First-principles data

| Compound | Space group | Case | Theory | Remark | Result |
|---|---|---|---|---|---|
| Pca2₁ Hf₀.₅Zr₀.₅O₂ with 6.25% Nb on cation sites and 3.12% N on anion sites | - | stress-free, one quasi-random Hf15Zr15Nb2O62N2 cell | LDA | - | direction-averaged clamped-strain static permittivity 24.0; static dielectric tensor component ε11 at fixed strain, with 1 along the long axis a 20.8; ε22^S (static) 26.3; static relative permittivity εr along the polar c-axis at constant strain 24.8 |
| zinc-blende aluminium phosphide | - | point defect Nᵢ | r²SCAN with HSE06 band edges | a lower state may be missing; such peaks were too low in GaN | vertical emission energy for radiative hole capture by the -1 state 1.14 eV |
| cubic yttria | Ia3̄, cubic | point defect Arᵢ, in the growth that favours it most, with chemical potentials relative to the elements of 0 eV for Ar | r²SCAN with HSE06 band edges | a lower state may be missing; not checked against measurements | formation energy (charge +1, Fermi level at VBM) 4.29 eV; formation energy (charge 0, Fermi level at VBM) 4.24 eV; formation energy for EF in the middle of the band gap 4.24 eV |
| gaseous (diisopropylamino)silane (SiH3(NiPr2)) | - | Si atom (bonded to 3 H and N), isolated molecule | r²SCAN ΔSCF on r²SCAN+rVV10 geometries | - | Si 2p3/2 XPS binding energy on the vacuum scale with single-line experimental calibration 106.41 eV; Si 2p3/2 XPS peak shift in binding energy, referenced to Si with 4 bonded H neighbours in SiH₄ vapour -0.69 eV; ΔBE_initial(Si 2p3/2) vs. Si bonded to 4 H in SiH₄(g) -0.22 eV; Si 2p3/2 final-state shift (screening part only) vs. Si bonded to 4 H in SiH₄(g) -0.47 eV |
| second intermediate in the aqueous oxidation of the Ge-Si bond of Ge(OH)3-SiH3 (a cluster model of SiGe) by peracetic acid | - | 3 further explicit waters, etchant at 1 mol/L, multistep oxidation; at this point: with the bond whole | ωB97M-V/SMD//B3LYP-D4 | - | Ge–Si(leaving group) Wiberg bond index 0.80; charge of the central Ge in Knizia's intrinsic atomic orbital scheme 1.23 e; intrinsic atomic orbital (IAO) charge of the departing silicon 0.64 e |
| amorphous Ga-Zn oxide (Ga:Zn = 1:2) | - | O atom (neighbours Zn at 1.94 Å (which has 4 O), Zn at 1.99 Å (4 O), Zn at 2.02 Å (4 O), Zn at 2.06 Å (5 O); 2.35 Å from the defect) at interstitial H (charge 0; as H on metal; nearest metals Zn at 1.7 Å, Zn at 1.8 Å, Zn at 1.9 Å, Zn at 2.8 Å and Zn at 3.5 Å) | HSE06 on r²SCAN geometries | a learned potential made the glass; the structure isn't a minimum in HSE06; this form is never the stable one in HSE06 | s-orbital spin population in the atom's PAW sphere 0.007 electrons; p contribution to the atom's net spin in its projector augmented-wave (PAW) sphere 0.135 electrons |
| monoclinic HfO2 | P21/c | interstitial N, net spin 1 μB at charge 0 and 0 μB at charge -1 | HISS | the host also self-traps holes; such values missed their lab check | vertical luminescence energy for valence-band hole capture, initial defect charge -1 1.48 eV; vertical optical transition energy for hole ionization at q = 0 5.12 eV |
| amorphous 2:1:1 indium-gallium-zinc oxide | - | O atom (bonded to 2 In, 1 Ga and 1 Zn; 2.96 Å from the defect) at interstitial H (charge +1; as a hydroxyl; nearest metals In at 2.6 Å, Ga at 2.6 Å, In at 2.7 Å, Ga at 2.8 Å and In at 2.8 Å) | r²SCAN | such values missed their lab check; a learned potential made the glass | ¹⁷O quadrupolar coupling constant C_Q 2.64 MHz; electric field gradient asymmetry parameter 0.43 |
| a-InZnO (In:Zn = 1:1) | - | O atom (of those within 4 Å) whose 1s level changes most at an O vacancy holding one H (charge -1; with two electrons trapped on metals) | r²SCAN ΔSCF | not checked against measurements; a learned potential made the glass; without the cell's charged background, about 0.2 eV higher per unit of positive charge; most sites may ionize in a larger cell; some sites aren't minima in HSE06; most sites are probably less stable than at charge +1 | mean O 1s core-level binding-energy shift over 5 sites (relative to the O mean in the defect-free film) -0.40 eV; O 1s chemical shift with respect to the average O 1s binding energy in the defect-free film, lowest of 5 sites -1.43 eV; shift in O 1s core-electron binding energy (ΔCEBE) from the O average of the film without defects, maximum of 5 sites 0.16 eV |
| gas-phase dissociative electron attachment e⁻ + Ca(allyl)2 → Ca(allyl)⁻ + allyl | - | - | ωB97M-V//ωB97X-D3(BJ) | not checked against measurements | Eth (thermochemical, 0 K) 1.78 eV |
| neutral K atom interacting with a neutral Hg atom in vacuum | - | lowest electronic state found | scalar-relativistic r²SCAN | - | energy gap between the two lowest electronic configurations found at 0.3 Å 0.18 eV; energy gap between the two lowest electronic configurations found at 0.35 Å 0.35 eV; energy gap between the two lowest electronic configurations found at 0.4 Å 0.30 eV; energy gap between the two lowest electronic configurations found at 0.45 Å 0.19 eV; energy gap between the two lowest electronic configurations found at 0.5 Å 0.38 eV; energy gap between the two lowest electronic configurations found at 0.6 Å 0.43 eV |
| CuAl₂ (copper dialuminide) | I4/mcm, tetragonal | suspended (101)-oriented film, 1.87 nm in thickness,, 30 atomic layers, both faces Al-terminated and cut 0.34 Å above the next Cu layer | r²SCAN | - | relaxed interlayer distance between layers 1 and 2 from the top 0.261 Å; relaxed interlayer distance between layers 2 and 3 from the top 0.408 Å; relaxed interlayer distance between layers 3 and 4 from the top 1.153 Å |